HSE06 on r2SCAN geometries predicts that an O atom (bonded to 2 Ga and 1 Zn at 1.85 to 1.95 Å) in gallium zinc oxide (amorphous, 5 Ga per 1 Zn) (defect-free, melt-quenched sample 6) (remark: such values missed their lab check; a learned potential made the glass) has a NQCC C_Q for ¹⁷O of 5.83 MHz.

PBEsol ΔSCF on HSE06 geometries gives an O atom (bonded to 1 Si at 1.62 Å and 1 Al at 1.69 Å with an angle of 133°; bonded to the added Al; 0.1 Å into the amorphous SiO2 from the Si0.75Ge0.25/SiO2 interface at the channel's lower face) at a Si dangling bond (backed by two Ge and one O) with Al in place of the Si (charge 0; 0.7 Å into the Si0.75Ge0.25 from the Si0.75Ge0.25/SiO2 interface at the channel's lower face) in a stack of HfO$_2$/SiO$_2$/strained-Si$_{0.75}$Ge$_{0.25}$(001) stack (Si in-plane lattice parameter) (remark: atoms' shifts narrowly missed their lab check; one small model of the interface; the alloy is an ordered stand-in) an O 1s CLS vs. the same atom with the defect absent of -0.60 eV, an initial-state contribution to the O 1s core-level shift relative to the same atom without the defect of -0.49 eV and a final-state (screening) contribution to the O 1s binding energy shift relative to the same atom in the defect-free structure of -0.11 eV.

HISS + transition-state theory with r2SCAN prefactors predicts that interstitial H in a non-crystalline In-Sn-Zn mixed oxide (In:Sn:Zn = 3:1:2 by moles of metal) (structure 5, 145 atoms per cell) (remark: a learned potential made the glass; the activation energy is too high, to judge by measurements on In-Ga-Zn oxides) has a log D (base 10, D in cm²/s) for the +1 charge state at 100 °C of -19.2, a log D (base 10, D in cm²/s) for the +1 charge state at 200 °C of -15.2, a log D (base 10, D in cm²/s) for the +1 charge state at 300 °C of -12.7 and a log D (base 10, D in cm²/s) for the +1 charge state at 400 °C of -11.1.

rev-vdW-DF2//r2SCAN+rVV10 gives the reaction Cd(py)* + 2 F* → Cd vacancy + CdF2(py)(g) (py = pyridine) at a top Cd atom (originally bonded to 7 F) on (111) CdF$_2$ surface (lateral cell area of 1.50 nm²) (remark: not checked against measurements) a desorption energy of the volatile etch product of 3.85 eV.

rev-vdW-DF2 gives the band of the O-H stretch of hydrogen-bonded OH bonded to two La (one mode per cell) at the reacting site before the step O-H* + MoO2Cl2 → O-MoO2Cl* + HCl on hydroxylated hexagonal La$_2$O$_3$(0001) surface with 10.0 OH/nm² (lateral cell size 1.2 nm²) (remark: not checked against measurements; one of several forms of this termination) an IR band intensity per simulation cell (electric field along the surface normal) of 4.9 km/mol.

HSE predicts that interstitial O near the interface of SiO$_2$ with the polar 4H-SiC faces, (0001) and (000-1) (SiO$_2$/4H-SiC interface 1 (Si face, (0001)), 7.2 Å into the 4H-SiC, bonded to 1 C and 2 Si for q = +2, to 4 Si for q = -2) (remark: one site in one model; this method missed its lab check) has an effective Hubbard correlation energy U of the defect at charge -1 of -3.23 eV.

PBEsol ΔSCF on HSE06 geometries gives an O atom (bonded to 2 Ge at 1.74 to 1.77 Å with an angle of 132°; 3.3 Å from the defect's centre; 0.6 Å into the amorphous GeO2 from the interface) at a Ge dangling bond (backed by three Ge) (charge 0; spin moment 1 μB; 0.9 Å into the Ge from the interface) in a stack of GeO$_2$-covered Ge(110) (remark: atoms' shifts narrowly missed their lab check; one small model of the interface) an initial-state contribution to the O 1s core-level shift relative to the same atom without the defect of -0.03 eV and a final-state (screening) contribution to the O 1s binding energy shift relative to the same atom in the defect-free structure of -0.03 eV.

r2SCAN ΔSCF gives the ($\mathrm{v_{O}}$–$\mathrm{Al_{Mg}}$) defect complex in periclase (magnesium monoxide) (charge +1, atom: Mg with 5 O at 2.08 to 2.12 Å, 2.1 Å from the defect) (remark: such values missed their lab check, which had only other elements; the frozen core may make Mg's shifts 10 to 20% too large) a Mg 2p core-level shift relative to the perfect crystal of 0.07 eV, an initial-state Mg 2p binding-energy shift with respect to the pristine crystal of 0.41 eV and a final-state contribution to the Mg 2p core-level shift relative to the perfect crystal of -0.34 eV.

r²SCAN gives an O atom (bonded to 3 Ga at 1.85 to 1.98 Å) in gallium zinc oxide (amorphous, 2 Ga per 1 Zn) (defect-free, melt-quenched sample 7) (remark: such values missed their lab check; a learned potential made the glass) a NQCC C_Q for ¹⁷O of 5.70 MHz and an asymmetry parameter η of the electric field gradient tensor of 0.42.

HSE06 ΔSCF on r2SCAN+rVV10 geometries gives a C atom (in C4H10AlO2; bonded to H, O and 2 C) of the adsorbed product of the step O-AlMe(OiPr)* + H2O2 → O-Al(OMe)(OiPr)* + H2O (earlier: AlMe2(OiPr) monomer binds at O-H and loses Me as CH4) on hydroxylated α-Al2O3(0001), with 15.3 bridging OH per nm² (coverage 0.73 per nm²) (remark: not checked against measurements; the product may have lower forms) a C 1s binding energy shift relative to C bonded to H, O and 2 C in gas-phase AlMe2(OiPr) of -1.83 eV.

r²SCAN predicts that the ($\mathrm{O_{S}}$–$\mathrm{N_{S}}$) defect complex in 2H-moly disulfide (P6$_3$/mmc) (2H polytype, at the measured lattice, charge -1, C3v symmetry, local vibrational mode: the 2nd highest of 3, 2-fold degenerate) has a harmonic vibrational wavenumber of 542 cm^-1, a harmonic vibrational wavenumber (fewer displacements, as in the comparison of functionals) of 545 cm^-1, a harmonic vibrational frequency with the defect's ¹⁴N replaced by ¹⁵N of 527 cm^-1 and a harmonic frequency ω with the defect oxygen atom labeled as ¹⁸O instead of ¹⁶O of 542 cm^-1.

RPBE-D3(0) on r2SCAN+rVV10 geometries gives one Si atom on free-standing graphene with a four-atom hole (one C and its three neighbours) (at the TS for diffusion through the layer) (remark: bonds of the sheet break open; the spin state depends on the k-mesh) a total magnetization of 1 μ_B.

r²SCAN predicts that an extra B atom in amorphous Ti35Si22N43 (mean over cells, without zero-point energy) (remark: not checked against measurements; a most stable site has a host atom moved to another place, and a lower one may have been missed; a learned potential made the glass) has an E$_s$ at the most stable site per atom (α-rhombohedral B reference) of -0.29 eV.

HSE gives the ($\mathrm{F_{O}}$–$\mathrm{F_{O}}$) defect complex in ordered Hf$_{0.5}$Zr$_{0.5}$O$_2$ (Pc) (polar orthorhombic phase, Hf and Zr in alternate (001) planes, charge -1, spin 1/2, on the O site with 1 Hf and 2 Zr at a mean 2.11 Å and the O site with 1 Hf and 2 Zr at a mean 2.11 Å, about C1 symmetry, nucleus: F with 1 Hf at 2.11 Å and 2 Zr at 2.14 to 2.32 Å, part of the defect, 2.32 Å from the atom with the most spin) (remark: this charge is never the stable one) a net unpaired spin inside the atomic Voronoi polyhedron of 0.046 electrons and a N$_p$↑ − N$_p$↓ in the atom's PAW sphere of 0.005 electrons.

rev-vdW-DF2 gives hydrogen interstitial in the subsurface region of W(110) (H coverage 10.5 atoms/nm² (6 per cell), most weakly bound atom at its most stable site 2.15–4.3 Å below the surface, the rest staying adsorbed) a ν$_{min}$(H) (lowest of 3 modes, fixed host) of 1138 cm^-1, a H local vibrational mode (LVM) frequency, middle of three, host frozen of 1526 cm^-1 and a H vib. freq. (fixed host, max. of 3 modes) of 1538 cm^-1.

HSE predicts that the ($\mathrm{v_{In}}$–$\mathrm{Zr_{In}}$) defect complex in bixbyite diindium trioxide (Ia$\bar{3}$) (charge -1, spin 1/2, on the In site with 6 O at a mean 2.18 Å and the In site with 6 O at a mean 2.19 Å, about C1 symmetry, nucleus: O with 3 In at 2.16 to 2.30 Å, with the most spin) (remark: this charge is never the stable one) has an isotropic hyperfine interaction with the oxygen-17 nucleus of -44.4 MHz, an A$_{dip}$(¹⁷O) (A∥ = A$_{iso}$ + 2A_dip) of -129 MHz, a quadrupolar coupling constant χ of oxygen-17 of -14.3 MHz, a η$_Q$ of 0.18, a net unpaired spin inside the atomic Voronoi polyhedron of 0.890 electrons and an integrated s spin density inside the atomic PAW sphere of 0.012 electrons.

harmonic transition-state theory on optB88-vdW//rev-vdW-DF2 gives the loss of cyclo[C(CHCH$_3$)CHCHCHCH] from adsorbed Ir(cyclo[C(CHCH$_3$)CHCHCHCH]), leaving adsorbed Ir and adsorbed cyclo[C(CHCH$_3$)CHCHCHCH], on iridium(111) covered beforehand with 3.9 N per nm² (simulation cell of 1.03 nm² in the surface plane) (remark: the same calculation in rev-vdW-DF2 missed its lab check on clean surfaces' barriers; DFT didn't follow the whole path) a log10 of the rate constant of the forward reaction in s⁻¹ at 200 °C of -12.0, a log10 of the rate constant of the forward reaction in s⁻¹ at 300 °C of -7.7, a log10 of the rate constant of the forward reaction in s⁻¹ at 400 °C of -4.7 and a log10 of the site-normalized backward rate constant in s⁻¹ at unit coverages, 300 °C of -3.6.

r2SCAN+rVV10 predicts that diamond(111), with one H on each top C atom, after replacing 4.6 H per nm² by F (lateral cell area of 0.88 nm²) (remark: from a provisional projection) has an ICOHP(F-C), mean for added F bonded to 1 C of -10.68 eV and an avg. F-C bond order from ICOBI, added F on 1 C of 0.82.

rev-vdW-DF2//r2SCAN+rVV10 predicts that the reaction O-H* + TaCl5 → O-TaCl4* + HCl (first ligand exchange) on hydroxylated m-ZrO$_2$($\bar{1}$11), OH_br density = 4.5 nm⁻² (br = bridging) (1.33 nm² slab cell) (remark: r2SCAN+rVV10 missed its lab check on barriers; the saddle covers only part of the step) has a ΔE$_{TS}$ with reactants at infinite separation as reference of -1.81 eV and an overall kinetic barrier for reaction and desorption (largest cumulative climb between any state and a later one) of 0.99 eV.

harmonic transition-state theory on RPBE//rev-vdW-DF2 predicts that the decomposition of surface-bound CCO to surface-bound C2 and O on Rh(111) with 3.0 coadsorbed CHC per nm² (simulation cell of 1.01 nm² in the surface plane) has a log10 of the rate constant of the forward reaction in s⁻¹ at 200 °C of -19.7, a log10 of the rate constant of the forward reaction in s⁻¹ at 300 °C of -14.1, a log10 of the rate constant of the forward reaction in s⁻¹ at 400 °C of -10.2 and a log10 of the site-normalized backward rate constant in s⁻¹ at unit coverages, 300 °C of -0.1.

DD-PBE0 gives V_O defect in amorphous In-Mg-Zn oxide, In/Mg/Zn = 3/1/2 (E$_F$ at the CBM, referenced to ½O$_2$) (remark: a learned potential made the glass; not checked against measurements) a standard deviation of the formation energy over sites, charge state +2 of 0.75 eV.

HSE06 on r2SCAN geometries gives an In atom (bonded to 6 O; to 5 O without the defect; 3.68 Å from the defect) at an O vacancy with one H 3.9 Å away (charge -1; as H on metal; the missing O was bonded to 1 In and 3 Zn; the metals nearest to the vacant site are In at 1.7 Å, Zn at 1.8 Å, In at 2.4 Å, In at 2.5 Å and Zn at 3.2 Å) in indium zinc oxide (amorphous, 1 In per 2 Zn) (remark: such values missed their lab check, which had only other elements; a learned potential made the glass; it may ionize in a larger cell; metals trap two of the electrons, and in HSE06 such forms are almost never as stable as charge +1; includes a lasting rearrangement of the glass) a C_Q (e²qQ/h) of ¹¹⁵In of -233 MHz.

DD-r2SCAN gives the ($\mathrm{v_{Al}}$–$\mathrm{Mg_{Al}}$) defect complex in rhombohedral lanthanum aluminium oxide (R$\bar{3}$c) (lowest-energy configuration for each charge state) (remark: rough, as the host's stress is far from linear; not checked against measurements) a P$_{min}$ (q = -2, E$_F$ at VBM), lowest principal value of the elastic dipole tensor P$_{ij}$ (P > 0 for expansion) of 2.9 eV, a P$_2$ (principal elastic dipole components ordered P$_1$ ≤ P$_2$ ≤ P$_3$, positive = expansive), q = -2, E$_F$ = E$_{VBM}$ of 21.3 eV and a largest elastic dipole eigenvalue at charge -2, Fermi energy at the valence-band maximum (positive if the lattice expands) of 25.7 eV.

ωB97M-V/C-PCM//B3LYP-D4 predicts that cleavage of the SiH(OH)-Si back bond (the Si-Si bond) by water with NH$_3$ as helper on an edge of a ten-atom Si cluster capped with H, representing a Si(100) face, in aqueous solution (3 extra explicit H2O, [etchant] = 1 M, associative alternative to the lowest pathway found) (remark: this method missed its lab check; the vibrations don't confirm a saddle) has a maximum Gibbs energy rise from the reactants or any minimum to a later transition state at 25 °C of 61.0 kJ mol⁻¹.

PBE0-D3(BJ)/SMD//B3LYP-D4 predicts that the breaking of the Ga-O bond by H$_3$PO$_4$(aq) in gallium silicate modeled as the cluster Ga(OH)$_2$(H$_2$O)-OSi(OH)$_3$ (3 additional explicit water molecules, 1 M etchant, pathway in which the metal first binds the incoming group) (remark: this method missed its lab check; includes the metal's uptake of water; the metal may hold too few waters; forms with a further bridge, which can be much lower, were left out) has a ΔG(separated reactants → reactant complex) at 25 °C of -25.4 kJ mol⁻¹, a relative Gibbs energy of intermediate 1 (bond intact, new group other than H2O on the metal center, 25 °C, separated reactants = 0) of -3.0 kJ mol⁻¹, a free energy of the hydrogen-transfer transition state TS2 with respect to the isolated reactants at 25 °C of -4.5 kJ mol⁻¹, a free energy of intermediate 2, with the bond unbroken and a new non-aqua ligand on the metal centre, relative to the isolated reactants at 25 °C of -33.9 kJ mol⁻¹, a free-energy change from the separated reactants to the third intermediate at 25 °C (scissile bond intact, incoming non-water group coordinated to the metal) of -21.3 kJ mol⁻¹ and a G$_{rel}$ of the 4th TS (Ga–O bond-breaking step, 25 °C, separated reactants as reference) of -15.9 kJ mol⁻¹.

LAK with a full core hole on r2SCAN geometries predicts that an O atom (of a hydroxyl; neighbours Zn at 1.92 Å (which has 4 O), Zn at 2.03 Å (5 O), Zn at 2.15 Å (4 O); H at 0.973 Å; 0.97 Å from the defect) at interstitial H (charge +1; as a hydroxyl; nearest metals Zn at 2.4 Å, Zn at 2.5 Å, Zn at 2.7 Å, Zn at 2.8 Å and Ga at 3.1 Å) in non-crystalline In–Ga–Zn oxide with [In]:[Ga]:[Zn] = 3:1:2 (spectrum broadened by 1 eV, photon energies calibrated using the experimental ZnO peak) (remark: such values missed their lab check; a learned potential made the glass) has a rising-edge energy at 0.25 Mb in the O K-edge absorption spectrum of 534.17 eV, a normalized first moment of the O K-edge XAS spectrum over 528–548 eV of 539.31 eV, an energy of the 1st of 2 peaks in the oxygen K-edge X-ray absorption spectrum of 536.9 eV and an energy of the 2nd of 2 maxima in the oxygen K-edge X-ray absorption spectrum of 541.0 eV.

LAK with a full core hole on r2SCAN geometries predicts that an O atom (neighbours Ga at 1.86 Å (which has 4 O), Ga at 2.03 Å (5 O), Ga at 2.13 Å (5 O), Ga at 2.17 Å (5 O)) in indium gallium oxide (amorphous, 1 In per 5 Ga) (non-defective cell, melt-quench realization 1, spectrum broadened by 1 eV, photon energies calibrated using the experimental ZnO peak) (remark: not checked against measurements; a learned potential made the glass) has a maximum cross-section σ$_{max}$ of the 1st of 4 O K-edge absorption peaks of 1.32 Mb, a maximum cross-section σ$_{max}$ of O K-edge absorption peak 2 of 4 of 0.84 Mb, an absolute height of the 3rd of 4 oxygen K-edge absorption peaks of 0.65 Mb and an O K-edge NEXAFS peak height (absolute cross section, 4th of 4 peaks) of 0.39 Mb.

r2SCAN with HSE06 band edges gives a $\mathrm{K_{Ga}}$ center in cubic gallium monophosphide (remark: not converged with the cell's size) a trap level E$_t$ − E$_v$ (0/-) of 0.80 eV and a trap depth E$_c$ − E$_t$ (0/-) of 1.46 eV.

RPBE on rescaled r2SCAN geometries predicts that the V_Ru–I complex in ruthenium monoaluminide (Pm$\bar{3}$m) (I coordination: 7 Ru + 7 Al, one Al atom shifted from Al site to Ru site) (remark: not checked against measurements; the lowest interstitial has a host atom off its site, which may take a high barrier to reach; the small cell strains the interstitial, raising its energy) has a binding energy of interstitial iodine to the vacancy excluding ZPE (positive for attraction) of 5.74 eV and an energy released when the vacancy captures an interstitial I atom (positive if exothermic, with r²SCAN zero-point correction) of 5.74 eV.

GGA-PBEsol predicts that the band of the in-plane vibration of H bonded to three Mo (mixed with the up-and-down vibration of H bonded to three Mo; the higher in wavenumber of 2 such; one mode per cell) at the reacting site before the step OMe* + H* → MeOH (earlier: MeOH dissociates at a bond to H) on bare Mo(110) (1.1 nm² cell) (remark: such values missed their lab check in r2SCAN+rVV10) has an ω$_{harm}$ of 855 cm^-1.

RPBE ΔSCF on r2SCAN+rVV10 geometries gives a C atom (in C14H18Ru; bonded to H and 2 C, and to Ru of the surface; C-C 1.43 to 1.47 Å, C-surface Ru 2.19 Å) of reacted Ru(EtCp)2 (rearranged) on clean Ru(0001) surface (areal coverage of 0.99 per square nanometer) (remark: not checked against measurements; other products may be lower) a core-level C 1s binding-energy shift (relative to C bonded to H, 2 C and Ru in gaseous Ru(EtCp)2, the lower in binding energy of 2 such, after adding the adsorbate-free surface's work function) of -1.10 eV.

RPBE//rev-vdW-DF2 predicts that O2 adsorbed on Al-terminated NiAl(100) (remark: the same calculation in rev-vdW-DF2 missed its lab check on binding energies; some starts fell apart, so it may be short-lived) has a harmonic Gibbs free energy of adsorption at 10 Pa and 200 °C of -2.11 eV, a harmonic Gibbs free energy of adsorption at 10 Pa and 300 °C of -1.87 eV and a harmonic Gibbs free energy of adsorption at 10 Pa and 400 °C of -1.64 eV.